Simulation summary

Compound & Space group & Functional & Formation energy from the elements [eV/atom] \\
\hline
HfVI$_{6}$ & R3 & r2SCAN+U & -1.0 \\